Simulation summary

perovskite cell of 8 SrTiO$_3$ units with 6 of its strontium atoms replaced by lead, disorder modeled by one quasirandom supercell at zero stress | DFT (PBEsol) (remark: not checked against measurements) | energy with respect to 0.25 SrTiO$_3$ + 0.75 PbTiO$_3$ in their perovskite phases: 15.6 meV per formula unit
a-Ga$_2$O$_3$, Ga atom (bonded to 4 O; 3.18 Å from the defect) at interstitial H (charge +1; as a hydroxyl; nearest metals Ga at 2.3 Å, Ga at 2.4 Å, Ga at 2.4 Å, Ga at 2.5 Å and Ga at 2.9 Å) | HSE06 on r²SCAN geometries (remark: such values missed their lab check; a learned potential made the glass) | ⁷¹Ga quadrupolar coupling constant C_Q: 25.6 MHz
hydroxylated bixbyite In2O3(111), with 3.4 bridging OH per nm², surface O atom (bonded to 2 H and In; donating an H bond to Cl, donating an H bond to O; 0.6 Å above the adsorbate-free surface's top heavy atom) beside reacted HCl (split into Cl (on In) and H (on O)), coverage 0.56 per nm² | HSE06 ΔSCF on r²SCAN+rVV10 geometries (remark: its lab check passed, but had no case like this; other products may be lower) | BE(O 1s) relative to E$_{vac}$ of the surface prior to adsorption (single-line experimental calibration): 537.80 eV | XPS chemical shift of O 1s from the substrate component: 3.97 eV
ordered In$_{0.75}$Al$_{0.25}$As [P$\bar{4}$3m], Re incorporated on the In sublattice (Re$_{\mathrm{In}}$), ordered compound, μ$_i$ set to the pure elements | rev-vdW-DF2 with HSE06 band edges (remark: not checked against measurements) | defect formation energy E^f for a mid-gap Fermi level: 2.97 eV | preferred defect charge q with the electron chemical potential at mid-gap: 1 e
oxygen-vacancy–hydrogen complex near the interface of SiO$_2$-capped polar GaN, 1.4 Å inside the a-SiO$_2$ layer, measured from interface 2 with the N-face (000$\bar{1}$) of GaN | r2SCAN meta-GGA (remark: one site in one model; includes a wider rearrangement of the stack; the passivant doesn't stay bonded at the defect; a nearby site is lower; a lower state of another sort isn't counted; not checked against measurements) | energy gain on capture of a free H atom (positive if bound) without change of the charge state +2: 1.14 eV | hydrogen binding energy referenced to the free atom (Fermi energy at the GaN valence-band maximum, positive if favourable): 3.15 eV | energy cost of removing the bound H as a free atom with E$_F$ at mid-gap of GaN: 1.97 eV
HF-induced splitting of Sn(OH)$_2$F-OSn(OH)$_3$ (SnO$_2$ model cluster) at its Sn–O bond under aqueous conditions, 3 additional explicit H₂O, etchant at 1 mol L⁻¹, path starting with binding of the new group at the metal center | LC-ωPBE-D3(BJ)/SMD//B3LYP-D4 (remark: this method missed its lab check; includes the metal's uptake of water; the metal may hold too few waters; forms with a further bridge, which can be much lower, were left out) | G(intermediate) − G(separated reactants) at 25 °C (bond intact, new non-aqua ligand on the metal): -130.3 kJ mol⁻¹ | relative Gibbs energy of TS2 (Sn-O cleavage and H transfer, 25 °C, separated reactants = 0): -74.6 kJ mol⁻¹
m-HfO$_2$(010) with TiN(001) top and bottom electrodes and 7.5 additional O atoms per nm², O atom (bonded to 3 Hf at 2.03 to 2.08 Å; 0.2 Å from the defect's centre; 4.2 Å into the monoclinic HfO2(010) from the electrode's outer plane) at an O vacancy (4.1 Å into the monoclinic HfO2(010) from the electrode's outer plane) in a stack | r²SCAN ΔSCF (remark: atoms' shifts narrowly missed their lab check; one small model of the interface; includes a wider rearrangement of the stack; atoms move off their sites; the defect has rebonded away from its first site; a lower structure may be missing; the oxide's binding energies are probably too high) | Fermi-level-referenced O 1s binding energy (calibrated with one measured line): 530.65 eV
GaN [P6$_3$mc], interstitial Mg atom at an edge-type threading dislocation (a-type), Burgers vector 1/3⟨11-20⟩, line along [0001], glide plane (1-100), core structure: 8 ring, one defect per 10.4 Å of line | r2SCAN meta-GGA (remark: not checked against measurements) | (+2/+1) transition level above the bulk valence band maximum for the defect at the dislocation core: 1.00 eV | (+1/0) transition level above the bulk valence band maximum for the defect at the dislocation core: 1.08 eV
amorphous In-Ga-Zn oxide (In:Ga:Zn = 2:3:1), Zn atom (bonded to 4 O; 4.00 Å from the defect) at interstitial H (charge -1; as H on metal; nearest metals Ga at 1.6 Å, Ga at 2.3 Å, Ga at 2.5 Å, Ga at 2.7 Å and Ga at 3.0 Å) | LAK on r²SCAN geometries (remark: such values missed their lab check; a learned potential made the glass; usually not the lowest form at this charge) | ⁶⁷Zn NMR quadrupolar coupling parameter C_Q: 21.0 MHz
Al atom dissolved interstitially in amorphous Hf$_2$Si$_2$O$_5$N$_2$, q = +1, mean over supercells | r2SCAN meta-GGA (remark: a learned potential made the glass) | Bader charge of Al at the migration saddle point: 2.15 e | total magnetic moment at the transition state of migration: 0.0 μ_B | d$_{min}$(Al–X), X = any atom, migration saddle point: 1.75 Å | distortion energy of the amorphous matrix at the saddle point for migration: 7.45 eV
a-InZnO (In:Zn = 1:1), Zn atom (bonded to 4 O; 3.49 Å from the defect) at interstitial H (charge +1; as a hydroxyl; nearest metals In at 2.4 Å, Zn at 2.4 Å, In at 2.7 Å, Zn at 2.7 Å and In at 2.7 Å) | LAK on r²SCAN geometries (remark: such values missed their lab check; a learned potential made the glass; the sign means little, as η is near 1) | ⁶⁷Zn NMR quadrupolar coupling parameter C_Q: -13.0 MHz
Al$_3$Sc [Pm$\bar{3}$m], Cu randomly substituted for Al, 8% of Al sites, equivalent to 5.8 per 100 total lattice sites | r²SCAN on PBEsol geometries | Fermi-level DOS per atom: 0.31 states/(eV atom)
rutile (TiO$_2$), Al–Ga complex (Al$_{\mathrm{Ti}}$–Ga$_{\mathrm{Ti}}$), charge -1, spin 1/2, about C1 symmetry, nucleus: O with 3 Ti at 1.94 to 1.98 Å, 2.73 Å from the atom with the most spin, mean of 2 alike | HSE06 hybrid DFT (remark: this charge is never the stable one) | a$_{iso}$(¹⁷O): -2.94 MHz | electron–nuclear dipolar coupling constant T for ¹⁷O (A∥ = A$_{iso}$ + 2T): -3.30 MHz | quadrupolar coupling constant χ of oxygen-17: 1.89 MHz | electric field gradient asymmetry parameter: 0.66 | ∫(ρ↑ − ρ↓) dV over the atom's Voronoi cell: 0.017 electrons | PAW-sphere p spin population of the atom: 0.015 electrons
interstitial oxygen near the interface between amorphous HfO$_2$ and the underlying amorphous In$_3$GaZn$_2$O$_8$, 4.3 Å into the amorphous In3GaZn2O8 from interface 2, bonded to 2 In + 2 Zn at charge +2, bonded to 3 In + 1 Zn at charge -2, Fermi level at the VBM of amorphous In3GaZn2O8, against O2 molecules | HSE06 hybrid DFT (remark: one site in one model; the defect moves or rebonds away from this site; not checked against measurements) | defect formation energy in charge state +1: -0.20 eV
aniline adsorbed on hydroxylated monoclinic ZrO2(-111), with 2.3 terminal OH, 2.3 bridging OH and 2.3 H2O per nm², molecular adsorption, coverage 0.75 nm⁻² | RPBE-D3//r²SCAN+rVV10 (remark: not checked against measurements) | adsorption energy E$_{ads}$ (negative = exothermic): -1.17 eV
aqueous cleavage of the Si-H bond of SiF$_3$-H by HF$_2$⁻ with NH$_4$⁺, microsolvated by 3 additional H2O, c(preassociated etchant) = 1 mol/L, competing associative path, not the lowest path found | ωB97M-V/C-PCM//B3LYP-D4 (remark: this method missed its lab check; rough, as a constrained structure stands in for a saddle) | effective activation Gibbs energy at 25 °C (maximum rise above the lowest preceding minimum, reactants included): 34.1 kJ mol⁻¹